Simulation summary

Crystal  Symmetry  Functional  Result
Fr2AgF6  I4/mmm  r²SCAN  first-neighbor distance r(Ag–F) 1.90 Å; first-neighbor distance r(Fr–F) 3.26 Å
orthorhombic KNaSrBr4  #74  r2SCAN+rVV10  first-neighbor distance r(Na–Br) 2.91 Å; first-neighbor distance r(Sr–Br) 2.99 Å; first-neighbor distance r(K–Br) 3.14 Å
orthorhombic Zr2Cr3Si  #63  r²SCAN  smallest chromium–chromium separation d_min 2.48 Å; first-neighbor distance r(Cr–Si) 2.58 Å; first-neighbor distance r(Zr–Cr) 2.94 Å
orthorhombic K2Cr3As3  #38  r²SCAN  first-neighbor distance r(Cr–As) 2.49 Å; first-neighbor distance r(K–As) 3.25 Å
orthorhombic TlCaHfF7  #63  r²SCAN  first-neighbor distance r(Hf–F) 2.01 Å; first-neighbor distance r(Ca–F) 2.25 Å; first-neighbor distance r(Tl–F) 2.96 Å
K2Zr(NH2)6  R-3c  r²SCAN  first-neighbor distance r(N–H) 1.02 Å; first-neighbor distance r(Zr–N) 2.21 Å; first-neighbor distance r(K–N) 3.00 Å
orthorhombic Y3Zn9Sn2  #71  r²SCAN  smallest zinc–zinc separation d_min 2.42 Å; first-neighbor distance r(Zn–Sn) 2.66 Å; first-neighbor distance r(Y–Zn) 3.04 Å
Y2ZnPtO6  P21/c  r²SCAN  first-neighbor distance r(Pt–O) 2.02 Å; first-neighbor distance r(Zn–O) 2.06 Å; first-neighbor distance r(Y–O) 2.24 Å
monoclinic C2H6KO6P  #14  r2SCAN+rVV10  first-neighbor distance r(H–O) 0.98 Å; first-neighbor distance r(H–C) 1.09 Å; first-neighbor distance r(C–O) 1.22 Å; first-neighbor distance r(P–O) 1.50 Å; first-neighbor distance r(K–O) 2.63 Å
monoclinic YCd4O(BO3)3  #8  r²SCAN  first-neighbor distance r(B–O) 1.37 Å; first-neighbor distance r(Y–O) 2.22 Å; first-neighbor distance r(Cd–O) 2.27 Å
Pd2ZrGe  Cmcm  r²SCAN  first-neighbor distance r(Pd–Ge) 2.52 Å; first-neighbor distance r(Zr–Ge) 2.81 Å
orthorhombic RbTl2NbO4  #31  r2SCAN+rVV10  first-neighbor distance r(Nb–O) 1.84 Å; first-neighbor distance r(Tl–O) 2.40 Å; first-neighbor distance r(Rb–O) 2.75 Å
tetragonal SrPtCuAs2  #129  r²SCAN  first-neighbor distance r(Pt–As) 2.52 Å; first-neighbor distance r(Cu–As) 2.55 Å; first-neighbor distance r(Sr–Cu) 3.32 Å
monoclinic C6H6S5  #14  r2SCAN+rVV10  first-neighbor distance r(C–H) 1.09 Å; smallest carbon–carbon separation d_min 1.36 Å; first-neighbor distance r(C–S) 1.65 Å
monoclinic TiRhZn2  #11  r²SCAN  smallest zinc–zinc separation d_min 2.51 Å; first-neighbor distance r(Ti–Rh) 2.57 Å
tetragonal Rh5SnAs  #123  r²SCAN  first-neighbor distance r(Rh–As) 2.46 Å; smallest rhodium–rhodium separation d_min 2.76 Å; first-neighbor distance r(Rh–Sn) 2.76 Å
orthorhombic La3Au2In9  #71  r²SCAN  smallest indium–indium separation d_min 2.86 Å; first-neighbor distance r(Au–In) 2.89 Å; first-neighbor distance r(La–Au) 3.32 Å; first-neighbor distance r(La–In) 3.35 Å
RbK2H3  Immm  r²SCAN  first-neighbor distance r(K–H) 2.80 Å; first-neighbor distance r(Rb–H) 2.90 Å
rhombohedral AuCrS2  #160  r²SCAN  first-neighbor distance r(Au–S) 2.30 Å; first-neighbor distance r(Cr–S) 2.39 Å
monoclinic V3OF11  #7  r2SCAN+U+rVV10  first-neighbor distance r(V–O) 1.61 Å; first-neighbor distance r(V–F) 1.73 Å
tetragonal Ti4Co5In  #123  r²SCAN  first-neighbor distance r(Ti–Co) 2.50 Å; first-neighbor distance r(Co–In) 2.76 Å
monoclinic LiSr2RuO6  #14  r²SCAN  first-neighbor distance r(Ru–O) 1.87 Å; first-neighbor distance r(Li–O) 2.04 Å; first-neighbor distance r(Sr–O) 2.56 Å
orthorhombic Li2CdCl4  #74  r²SCAN  first-neighbor distance r(Li–Cl) 2.38 Å; first-neighbor distance r(Cd–Cl) 2.59 Å
orthorhombic BaNiSn  #62  r²SCAN  first-neighbor distance r(Ni–Sn) 2.51 Å; first-neighbor distance r(Ba–Ni) 3.08 Å
orthorhombic Rb2KGaAs2  #72  r2SCAN+rVV10  first-neighbor distance r(Ga–As) 2.55 Å; first-neighbor distance r(K–As) 3.26 Å; first-neighbor distance r(Rb–As) 3.37 Å
monoclinic Hf2TiFe2Pd2As4  #6  r²SCAN  first-neighbor distance r(Fe–As) 2.44 Å; first-neighbor distance r(Pd–As) 2.49 Å; first-neighbor distance r(Ti–As) 2.50 Å; first-neighbor distance r(Hf–As) 2.71 Å; first-neighbor distance r(Hf–Fe) 2.71 Å
triclinic C2H7ClN4O4S  #2  r2SCAN+rVV10  first-neighbor distance r(H–N) 1.01 Å; first-neighbor distance r(C–N) 1.31 Å; first-neighbor distance r(O–Cl) 1.43 Å; first-neighbor distance r(C–S) 1.68 Å
ScTiZn2  Fm-3m  r²SCAN  first-neighbor distance r(Sc–Zn) 2.81 Å; first-neighbor distance r(Ti–Zn) 2.81 Å
orthorhombic FrInO  #64  r2SCAN+rVV10  first-neighbor distance r(In–O) 2.13 Å; first-neighbor distance r(Fr–O) 3.05 Å
W2CoRh  I4/mmm  r²SCAN  first-neighbor distance r(Co–Rh) 2.69 Å; smallest tungsten–tungsten separation d_min 2.69 Å
cubic HfCo4Zn  #216  r²SCAN  smallest cobalt–cobalt separation d_min 2.38 Å; first-neighbor distance r(Co–Zn) 2.80 Å; first-neighbor distance r(Hf–Co) 2.80 Å
orthorhombic GaSn5  #65  r²SCAN  first-neighbor distance r(Ga–Sn) 2.99 Å; smallest tin–tin separation d_min 3.27 Å